Simulation summary

At the hybrid DFT (HSE06) level, the La_Hf-Nb_Hf complex in monoclinic hafnium(IV) oxide (remark: the host may rearrange around La_Hf(+1)) shows a complex binding energy ((La_Hf–Nb_Hf)^+2 formed from La_Hf^+1 + Nb_Hf^+1, > 0 is attractive) of 0.12 eV.